Within LAK + Landauer transport, the bcc Mo(110) / 6 atomic planes of Ta-terminated anti-CdI2-type Ta2N(0001) / bcc Mo(110) junction (ordered bottom → top, 9:8:9 lateral supercell, strained ≤2.5%, close-packed directions in parallel) (remark: the same calculation in r2SCAN missed its lab check on sharp joins of pure metals; an idealized interface) is found to have a specific resistance of 2.17 fΩ m², a mean electron reflection probability of 70.5 % and a Landauer conductance per area of 0.3249 ×10¹⁵ S/m². Within PBEsol + spin-orbit coupling + Landauer transport, the Σ5 (110)/(7-10)[001] asymmetric tilt grain boundary in bcc W (remark: the same calculation in r2SCAN missed its lab check) is found to have a specific resistance of 1.74 fΩ m², a mean electron reflection probability (incident from the (110) grain) of 55.9 %, a mean electron reflection probability (incident from the (7-10) grain) of 59.4 % and a Landauer conductance per area of 0.3310 ×10¹⁵ S/m². the symmetric tilt grain boundary (114)[1-10] of C11b-type WSi2 was studied in r2SCAN + Landauer transport (remark: this method missed its lab check on pure metals' clean boundaries; sensitive to the cell, as the crystal has few channels; may not be converged), where its specific resistance equals 7.04 fΩ m², its mean electron reflection probability equals 52.0 % and its Landauer conductance per area equals 0.07386 ×10¹⁵ S/m². the C54 TiSi2(001) / 11.9 F atoms per nm² / C54 TiSi2(001) junction (listed from the bottom up, close-packed rows parallel, with a the shortest axis and c the longest) was studied in PBEsol + Landauer transport (remark: the same calculation in r2SCAN missed its lab check on sharp joins of pure metals; an idealized interface; a lower structure may exist), where its specific resistance equals 13.6 fΩ m², its mean electron reflection probability equals 88.0 % and its Landauer conductance per area equals 0.06452 ×10¹⁵ S/m². the hcp Ru(0001) / C54 TiSi2(001) junction (listed from the bottom up, matched at 3:1 surface cells, strained by up to 1%, close-packed rows parallel, with a the shortest axis and c the longest) was studied in r2SCAN + Landauer transport (remark: this method missed its lab check on sharp joins of pure metals; an idealized interface), where its specific resistance equals 1.65 fΩ m², its mean electron reflection probability (incident from the lower Ru) equals 79.3 %, its mean electron reflection probability (incident from the upper TiSi2) equals 35.2 % and its Landauer conductance per area equals 0.3470 ×10¹⁵ S/m². the Σ99 (771)[1-10] symmetric tilt grain boundary in fcc Au was studied in PBEsol + Landauer transport (remark: the same calculation in r2SCAN missed its lab check; a lower structure may exist; may depend on the cell's size), where its specific resistance equals 0.113 fΩ m², its mean electron reflection probability equals 9.21 % and its Landauer conductance per area equals 0.8148 ×10¹⁵ S/m². the Σ27 (115)[1-10] symmetric tilt grain boundary in bcc Mo was studied in r2SCAN + Landauer transport (remark: this method missed its lab check; may not be converged), where its specific resistance equals 0.816 fΩ m², its mean electron reflection probability equals 50.2 % and its Landauer conductance per area equals 0.6153 ×10¹⁵ S/m². Within LAK + Landauer transport, the C11b MoSi2(110) / C54 TiSi2(001) junction (listed from the bottom up, strained by up to 2.8%, close-packed rows parallel, with a the shortest axis and c the longest) (remark: the same calculation in r2SCAN missed its lab check on sharp joins of pure metals; an idealized interface; sensitive to the cell, as the crystal has few channels) is found to have a specific resistance of 12.5 fΩ m², a mean electron reflection probability (incident from the lower MoSi2) of 47.7 %, a mean electron reflection probability (incident from the upper TiSi2) of 90.1 % and a Landauer conductance per area of 0.05495 ×10¹⁵ S/m². Within r2SCAN + Landauer transport, the asymmetric 52.2° grain boundary (5 -11 3)/(-5 -9 7) (Σ31) in CsCl-type IrAl (remark: this method missed its lab check on pure metals' clean boundaries; may depend on the cell's size; a form of nearly equal energy has another resistance; may not be converged) is found to have a specific resistance of 10.1 fΩ m², a mean electron reflection probability (incident from the (5 -11 3) grain) of 76.0 %, a mean electron reflection probability (incident from the (-5 -9 7) grain) of 75.6 % and a Landauer conductance per area of 0.07522 ×10¹⁵ S/m². Within PBEsol + Landauer transport, the Σ17 (223)[1-10] symmetric tilt grain boundary in fcc Al (remark: the same calculation in r2SCAN missed its lab check) is found to have a specific resistance of 0.299 fΩ m², a mean electron reflection probability of 30.7 % and a Landauer conductance per area of 1.025 ×10¹⁵ S/m². Within LAK + Landauer transport, the NiAl(110) (CsCl-type) / TaN(111) (rock-salt, 11 atomic layers, Ta-terminated) / NiAl(110) (CsCl-type) stack (written from the bottom layer up, lattice-matched with 8:11:8 surface cells, strains up to 2.4%, close-packed rows misoriented by 8° at the lower interface and 8° at the upper) (remark: the same calculation in r2SCAN missed its lab check on sharp joins of pure metals; an idealized interface; a layer is distorted or partly rebuilt; a lower structure may exist) is found to have a specific resistance of 3.14 fΩ m², a mean electron reflection probability of 76.3 % and a Landauer conductance per area of 0.2433 ×10¹⁵ S/m². the fcc Ir(111) / 6 atomic planes of Ta-terminated anti-CdI2-type Ta2N(0001) / fcc Ir(111) junction (listed from the bottom up, matched at 9:7:9 surface cells, strained by up to 0.2%, each crystal's close-packed rows turned from the last one's by 19° then 19°, the two leads aligned) was studied in LAK + Landauer transport (remark: the same calculation in r2SCAN missed its lab check on sharp joins of pure metals; an idealized interface), where its specific resistance equals 1.33 fΩ m², its mean electron reflection probability equals 71.2 % and its Landauer conductance per area equals 0.5370 ×10¹⁵ S/m². Within r2SCAN + Landauer transport, the D513 Ni2Al3(11-20) / 3 O atoms per nm² / D513 Ni2Al3(11-20) junction (bottom-to-top order, close-packed directions parallel) (remark: this method missed its lab check on sharp joins of pure metals; an idealized interface) is found to have a specific resistance of 0.841 fΩ m², a mean electron reflection probability of 32.2 % and a Landauer conductance per area of 0.3828 ×10¹⁵ S/m². the Ir/Si/Ir sandwich with fcc (111) leads and an Si coverage of 12.1 atoms/nm² (bottom to top, close-packed rows parallel, leads twinned) was studied in PBEsol + Landauer transport (remark: the same calculation in r2SCAN missed its lab check on sharp joins of pure metals; an idealized interface), where its specific resistance equals 0.967 fΩ m², its mean electron reflection probability equals 64.7 % and its Landauer conductance per area equals 0.6693 ×10¹⁵ S/m². Within LAK + Landauer transport, the asymmetric 68° grain boundary (6 1 -13)/(-6 5 -7) in D022 Al3Ti (remark: the same calculation in r2SCAN missed its lab check on pure metals' clean boundaries) is found to have a specific resistance of 2.37 fΩ m², a mean electron reflection probability (incident from the (6 1 -13) grain) of 56.3 %, a mean electron reflection probability (incident from the (-6 5 -7) grain) of 54.5 % and a Landauer conductance per area of 0.2335 ×10¹⁵ S/m². the bcc Mo(110) / Lu-terminated CrB-type LuSi(010) junction (listed from the bottom up, matched at 9:4 surface cells, strained by up to 1.5%, each crystal's close-packed rows turned from the last one's by 19°) was studied in LAK + Landauer transport (remark: the same calculation in r2SCAN missed its lab check on sharp joins of pure metals; an idealized interface), where its specific resistance equals 4.51 fΩ m², its mean electron reflection probability (incident from the lower Mo) equals 86.4 %, its mean electron reflection probability (incident from the upper LuSi) equals 50.9 % and its Landauer conductance per area equals 0.1520 ×10¹⁵ S/m². the asymmetric 48.9° grain boundary (1 -4 0)/(-10 -2 7) (Σ51) in CsCl-type RhAl was studied in LAK + Landauer transport (remark: the same calculation in r2SCAN missed its lab check on pure metals' clean boundaries), where its specific resistance equals 4.57 fΩ m², its mean electron reflection probability (incident from the (1 -4 0) grain) equals 67.4 %, its mean electron reflection probability (incident from the (-10 -2 7) grain) equals 64.5 % and its Landauer conductance per area equals 0.1443 ×10¹⁵ S/m². the Σ7 (321)[-111] symmetric tilt grain boundary in L12 Al3Sc was studied in r2SCAN + Landauer transport (remark: this method missed its lab check on pure metals' clean boundaries), where its specific resistance equals 1.87 fΩ m², its mean electron reflection probability equals 51.4 % and its Landauer conductance per area equals 0.2749 ×10¹⁵ S/m². the CsCl-type NiAl(110) / C11b WSi2(110) junction (bottom-up sequence, lattice matching 8:5 (surface cells), largest strain 1.6%, in-plane rotation of close-packed rows 24° per successive crystal) was studied in PBEsol + Landauer transport (remark: the same calculation in r2SCAN missed its lab check on sharp joins of pure metals; an idealized interface; sensitive to the cell, as the crystal has few channels), where its specific resistance equals 9.60 fΩ m², its mean electron reflection probability (incident from the lower NiAl) equals 93.0 %, its mean electron reflection probability (incident from the upper WSi2) equals 47.4 % and its Landauer conductance per area equals 0.07316 ×10¹⁵ S/m². the Σ17(223) coincidence site lattice boundary between fcc silver grains tilted symmetrically about [1-10] was studied in r2SCAN + Landauer transport (remark: this method missed its lab check; a lower structure may exist), where its specific resistance equals 0.163 fΩ m², its mean electron reflection probability equals 12.3 % and its Landauer conductance per area equals 0.7574 ×10¹⁵ S/m². Within PBEsol + Landauer transport, the CsCl-type RuAl(110) / CsCl-type RhAl(110) junction (listed from the bottom up, strained by up to 0.1%, close-packed rows parallel) (remark: the same calculation in r2SCAN missed its lab check on sharp joins of pure metals; an idealized interface) is found to have a specific resistance of 2.68 fΩ m², a mean electron reflection probability (incident from the lower RuAl) of 82.6 %, a mean electron reflection probability (incident from the upper RhAl) of 43.6 % and a Landauer conductance per area of 0.2357 ×10¹⁵ S/m². Within LAK + Landauer transport, the asymmetric 51.7° grain boundary (6 -8 5)/(2 0 -1) (Σ25) in fluorite CoSi2 (remark: the same calculation in r2SCAN missed its lab check on pure metals' clean boundaries; may depend on the cell's size) is found to have a specific resistance of 2.17 fΩ m², a mean electron reflection probability (incident from the (6 -8 5) grain) of 64.1 %, a mean electron reflection probability (incident from the (2 0 -1) grain) of 63.0 % and a Landauer conductance per area of 0.2928 ×10¹⁵ S/m². the fcc Cu(111) / 14.9 O atoms per nm² / hcp Ru(0001) junction (listed from the bottom up, matched at 13:12 surface cells, strained by up to 1.4%, each crystal's close-packed rows turned from the last one's by 16°) was studied in r2SCAN + Landauer transport (remark: this method missed its lab check on sharp joins of pure metals; an idealized interface), where its specific resistance equals 3.38 fΩ m², its mean electron reflection probability (incident from the lower Cu) equals 78.1 %, its mean electron reflection probability (incident from the upper Ru) equals 86.0 % and its Landauer conductance per area equals 0.2427 ×10¹⁵ S/m². the fcc Ir(111) / 4 atomic planes of CsCl-type RuAl(110) / fcc Ir(111) junction (listed from the bottom up, matched at 15:8:15 surface cells, strained by up to 2.2%, close-packed rows parallel, the two leads twinned) was studied in LAK + Landauer transport (remark: the same calculation in r2SCAN missed its lab check on sharp joins of pure metals; an idealized interface), where its specific resistance equals 2.27 fΩ m², its mean electron reflection probability equals 80.6 % and its Landauer conductance per area equals 0.3545 ×10¹⁵ S/m².